Calculated properties

vacant O site with F introduced at the defect near the boundary between Si<sub>4</sub>O<sub>5</sub>N<sub>2</sub> and (001)-oriented Si, 4.7 Å from interface 1 on the amorphous Si<sub>4</sub>O<sub>5</sub>N<sub>2</sub> side; HSE06 (remark: one site in one model; the defect moves or rebonds away from this site; its rebonding leaves an atom further out short of a bond; not checked against measurements); F binding energy (positive if bound) relative to interstitial F 4.7 Å into amorphous Si<sub>4</sub>O<sub>5</sub>N<sub>2</sub>, Fermi level at the VBM of Si: 2.99 eV